DFT-PBEsol gives Sn2InN (R-3m) a density of states within about 0.2 eV of the Fermi level of 0.320 states/eV per atom, a mean Fermi velocity of 10.35 10⁵ m/s, a shear modulus (Hill average) of 18.34 GPa, a Young's modulus (Hill average) of 49.94 GPa, an elastic constant C11 of 119.3 GPa and an elastic constant C12 of 53.16 GPa.
DFT-PBEsol gives Ag₂ZnSiSe₄ (I-4) a hole mass (harmonic mean over directions) of 0.278 m_e, a shear modulus (Hill average) of 17.46 GPa, a Young's modulus (Hill average) of 47.86 GPa, an elastic constant C11 of 81.12 GPa, an elastic constant C12 of 55.16 GPa and an elastic constant C13 of 53.48 GPa.